First-principles data

When the N-vacancy pair (NO–VLa) in A-type lanthanum oxide (charge +1, at a 4-fold site of O, C1 symmetry, local vibrational mode: the highest of 3) is calculated with r2SCAN meta-GGA, the share of the mode's kinetic energy (on the defect's N) is 0.56, the share of the mode's kinetic energy (on an O 1.36 Å from the defect's N) is 0.26, the share of the mode's kinetic energy (on an O 1.38 Å from the defect's N) is 0.18 and the angle of the motion from the c axis (for the defect's N) is 61 degrees.

We ran r2SCAN meta-GGA on interstitial O₂ in amorphous Ga-Zn-O (Ga:Zn = 5:1) (charge -2, as a peroxide ion, with O bonded to Ga at 1.86 Å, Ga at 2.19 Å, and O bonded to Ga at 2.07 Å, Ga at 2.20 Å) (remark: a learned potential made the glass) and found that its O-O bond length is 1.477 Å, its highest harmonic wavenumber of the defect's atoms, with the host held is 890 cm-1 and its mean Bader charge of that O is -0.71 e.

We ran r2SCAN with a full core hole on an O atom (neighbours Ga at 1.84 Å (which has 4 O), Ga at 1.92 Å (4 O), Ga at 1.95 Å (4 O)) in amorphous Ga₂O₃ (defect-free quenched model 7 in its rearranged, lower-energy state, convolved with a 1 eV broadening function, energy axis calibrated on the observed ZnO peak) (remark: not checked against measurements; a learned potential made the glass) and found that its peak cross-section of the O K-edge absorption (1st of 2 peaks) is 1.67 Mb and its peak cross-section of the O K-edge absorption (2nd of 2 peaks) is 0.50 Mb.

When Be on Al's site next to O on As's site in zinc-blende AlAs (F-43m) (charge 0) is calculated with r2SCAN meta-GGA (remark: such values missed their lab check, which had only other elements; one k-point can split like atoms by about 0.3 eV), the initial-state Al 2p binding-energy shift from the perfect crystal (mean over 3 atoms 2.8 Å from the defect's centre) is 0.79 eV and the initial-state Al 2p binding-energy shift from the perfect crystal (mean over 3 atoms 5.1 Å from the defect's centre) is -0.07 eV.

We ran ωB97M(2) with measured sublimation enthalpies on the reaction Ni(dmap)2(g) + 2 Al(CH3)3(g) + H2(g) → Ni(s) + 2 Al(dmap)(CH3)2(g) + 2 CH4(g) (dmap: 1-dimethylamino-2-propoxide) (remark: the same calculation in ωB97M-V missed its lab check) and found that its reaction enthalpy at 298 K is -4.68 eV.

We ran HSE06 ΔSCF on r2SCAN geometries on the B-vacancy pair (BGa–VAs) in gallium arsenide (charge +3, atom: As with 1 B at 2.05 Å and 3 Ga at 2.52 to 2.53 Å, 2.1 Å from the defect) (remark: such values missed their lab check; one k-point can split like atoms by about 0.3 eV) and found that its core-level As 3d binding-energy shift (relative to the perfect crystal) is 0.96 eV.

When vacancy-assisted Hf migration in niobium diboride (P6/mmm) (substituting for Nb, as a complex with a vacant Nb site) is calculated with PBEsol on r2SCAN geometries (remark: not checked against measurements), the solute-vacancy binding energy (positive if they attract) is 0.02 eV.

We ran r2SCAN+rVV10 on a restructured, hydroxylated tetragonal-phase SrTiO₃(001) slab, SrO-terminated, with OH bridging pairs of Sr and lattice OH, with 1.7 HCl per square nanometre adsorbed (lateral cell area of 1.21 nm²) (remark: a rebuilt layer, which a real surface needn't reach) and found that its mean Bader charge (added Cl bonded to 2 Sr) is -0.81 e and its mean Cl-Sr bond length (added Cl bonded to 2 Sr) is 3.003 Å.